Simulation summary

DFT (PBE) gives InAl3Sb4 (Pmm2) (-2.25% biaxial strain in the (100) plane, other dimensions held) a lowest optical-branch frequency at the BZ center (negative for an imaginary mode) of 41.29 cm⁻¹.
DFT-LDA predicts that Zr6NiTe2 (P-62m) (-2.4% biaxial strain in the (10-10) plane) has a density of states N(E) averaged over approximately E_F ± 0.2 eV of 0.640 states/eV per atom, an energy relative to the unstrained structure of 17.85 meV/atom and a mean in-plane stress (negative in compression) of -6.020 GPa.
SevenNet-l3i5 (machine-learned potential) predicts that the hafnium zirconium sulfide Hf₄ZrS₁₀ (C2/m, No. 12) has an isotropic shear modulus μ (Hill approximation) of 36.01 GPa, a modulus of elasticity (Hill average) of 96.72 GPa, a Poisson's ratio (Voigt–Reuss–Hill average) of 0.343, an aggregate compressional wave velocity V_P of 4.859 km/s, a transverse wave speed c_T in a polycrystalline solid of 2.376 km/s and an elastic Debye temperature θ_D of 295.0 K.
PBE+D3(BJ) gives InGaSbAs (R3m, No. 160) an enthalpy of formation of -0.06 eV/atom.